DFT results

PBEsol predicts that Mn$_4$Co$_3$Fe (No. 123) (remark: without LO-TO splitting) has a highest optical phonon frequency at Γ of 313 cm^-1.
MACE-MPA-0 (machine-learned potential) gives CrTa$_4$VB$_6$ (No. 10) (remark: without LO-TO splitting) a highest optical phonon frequency at Γ of 699 cm^-1.
PBEsol gives B$_6$PAs$_3$Sb$_2$ (No. 156) (remark: without LO-TO splitting) a highest optical phonon frequency at Γ of 750 cm^-1.
PET-OMAD-S (machine-learned potential) predicts that ZrTe$_2$ (No. 164) (remark: without LO-TO splitting) has a highest optical phonon frequency at Γ of 223 cm^-1.
PET-MAD-S 1.6 (machine-learned potential) predicts that ZrIrSb (No. 189) (remark: without LO-TO splitting) has a highest optical phonon frequency at Γ of 223 cm^-1.
Stillinger-Weber (force field) gives ordered HgSe$_{0.375}$Te$_{0.625}$ (No. 156) (remark: without LO-TO splitting) a highest optical phonon frequency at Γ of 204 cm^-1.
HISS gives LaGa$_2$ (No. 191) (uniaxial strain ∥ [1-100]: +1%) (remark: without LO-TO splitting) a highest optical phonon frequency at Γ of 254 cm^-1.
MACE-MPA-0 (machine-learned potential) gives Y$_4$LaIn$_3$O$_{12}$ (No. 2) (remark: without LO-TO splitting) a highest optical phonon frequency at Γ of 594 cm^-1.
EAM (force field) gives CoPt$_3$Pd$_4$ (No. 12) (remark: without LO-TO splitting) a highest optical phonon frequency at Γ of 239 cm^-1.
PET-OMat-S (machine-learned potential) gives TaTi2C (Cmmm) (remark: without LO-TO splitting) a highest optical phonon frequency at Γ of 670 cm^-1.
SevenNet-0 (machine-learned potential) gives BaCuCrF$_6$ (No. 5) (remark: without LO-TO splitting) a highest optical phonon frequency at Γ of 471 cm^-1.
rev-vdW-DF2 gives CP$_2$OSe$_2$ (No. 19) (remark: without LO-TO splitting) a highest optical phonon frequency at Γ of 1357 cm^-1.
MACE-MPA-0 (machine-learned potential) predicts that LaZr$_2$Al (No. 63) (remark: without LO-TO splitting) has a highest optical phonon frequency at Γ of 191 cm^-1.
r2SCAN gives K$_2$PdMg$_2$Cl$_8$ (No. 12) (remark: without LO-TO splitting) a highest optical phonon frequency at Γ of 379 cm^-1.
PET-OMat-S (machine-learned potential) predicts that Sc2Al3BN6 (R3) (remark: without LO-TO splitting) has a highest optical phonon frequency at Γ of 786 cm^-1.
PET-MAD-S 1.6+D3(BJ) (machine-learned potential) predicts that LuBiO4 (I41/amd) (remark: without LO-TO splitting) has a highest optical phonon frequency at Γ of 743 cm^-1.
HSE06 predicts that TaMoAuAl5 (Pmm2) (remark: without LO-TO splitting) has a highest optical phonon frequency at Γ of 380 cm^-1.
PET-OMat-S (machine-learned potential) predicts that HgCuSSe (No. 156) (remark: without LO-TO splitting) has a highest optical phonon frequency at Γ of 291 cm^-1.
r2SCAN+D3(BJ) predicts that C$_8$H$_{20}$AsLiO$_4$ (No. 15) (under an applied pressure of 6 GPa) (remark: without LO-TO splitting) has a highest optical phonon frequency at Γ of 3183 cm^-1.
r2SCAN gives USn (No. 166) (uniaxial strain ∥ [0001]: +0.8%) (remark: doubtful; without LO-TO splitting) a highest optical phonon frequency at Γ of 143 cm^-1.
MACE-MPA-0 (machine-learned potential) gives K$_2$MoOCl$_5$ (No. 107) (remark: without LO-TO splitting) a highest optical phonon frequency at Γ of 876 cm^-1.
PBEsol predicts that CsNa$_2$Bi (No. 166) (remark: without LO-TO splitting) has a highest optical phonon frequency at Γ of 164 cm^-1.
PET-OMat-S (machine-learned potential) predicts that Ti3Co2RuSi3 (Cm) (remark: without LO-TO splitting) has a highest optical phonon frequency at Γ of 341 cm^-1.
r2SCAN+D3(BJ) gives C$_2$Cl$_{16}$Si$_6$ (No. 2) (under an applied pressure of 3 GPa) (remark: without LO-TO splitting) a highest optical phonon frequency at Γ of 905 cm^-1.